Simulation summary

According to PBEsol, the Fe_Rh^{0} defect in RhFeBaP2 in I-4m2, tetragonal (25 atoms per supercell) has an electronic DOS in a window of about ±0.4 eV centered on the Fermi energy of 0.478 states/eV per atom.
According to r²SCAN, RuMnTiZr in F-43m, cubic (remark: doubtful) has an electronic DOS in a window of about ±0.4 eV centered on the Fermi energy of 0.796 states/eV per atom, a spin polarization near E_F of -50.50 %, a maximum atom-resolved spin moment of 2.266 Bohr magnetons and an orbital magnetic moment of the most magnetic element of 0.021 Bohr magnetons.
At the PBEsol level, the Nb_Ti defect in AlTi2Sr3O9 in P-3m1, trigonal (site fraction 1/6) shows an electronic DOS in a window of about ±0.4 eV centered on the Fermi energy of 0.324 states/eV per atom.
At the r2SCAN+SOC level, N substituting for C (next to 6 Ti) in Ta2Ti3C5 in R-3m (1 in 20) shows an electronic DOS in a window of about ±0.4 eV centered on the Fermi energy of 0.260 states/eV per atom.
At the r²SCAN level, the Al_Si defect (9-fold site) in Pd6LaSi4 in P-6m2, hexagonal (site fraction 1/12) shows an electronic DOS in a window of about ±0.4 eV centered on the Fermi energy of 0.406 states/eV per atom.
At the r2SCAN+SOC level, the Rh_Zr^{0} defect in RhMoZrHf in F-43m, cubic (32 atoms per supercell) shows an electronic DOS in a window of about ±0.4 eV centered on the Fermi energy of 0.683 states/eV per atom.
At the PBEsol level, the V_Al^{0} defect (next to 11 Al and 1 Ni) in Al8Ni in I4/mmm, tetragonal (27 atoms per supercell) shows an electronic DOS in a window of about ±0.4 eV centered on the Fermi energy of 0.455 states/eV per atom.
According to HSE06, La6As2SeS3 in C2/m has an electronic DOS in a window of about ±0.4 eV centered on the Fermi energy of 0.358 states/eV per atom.
At the r²SCAN level, a neutral Y-on-Mn antisite defect in Y$_{3}$Mn$_{2}$Ge$_{7}$ in P2/m, no. 10 (24-atom cell) shows an electronic DOS in a window of about ±0.4 eV centered on the Fermi energy of 0.421 states/eV per atom, a spin polarization near E_F of -11.52 %, a total magnetic moment per cell of 6.462 Bohr magnetons and a maximum atom-resolved spin moment of 3.187 Bohr magnetons.
At the PBEsol level, Pd2Pt9V in P4/mmm, tetragonal shows an electronic DOS in a window of about ±0.4 eV centered on the Fermi energy of 1.298 states/eV per atom.
At the PBEsol level, Cu3MnSr2As4 in P-4m2, tetragonal (remark: not the ground state) shows an electronic DOS in a window of about ±0.4 eV centered on the Fermi energy of 0.356 states/eV per atom, a spin polarization near E_F of -14.22 %, a shear modulus (VRH average) of 40.74 GPa, a modulus of elasticity (Hill average) of 104.0 GPa, a single-crystal elastic constant C11 of 120.1 GPa and a single-crystal elastic constant C12 of 48.05 GPa.
At the vdW-DF3-opt1 level, the V_W^{0} defect in InWTi2 in P4/mmm, tetragonal (32 atoms per supercell) shows an electronic DOS in a window of about ±0.4 eV centered on the Fermi energy of 0.748 states/eV per atom.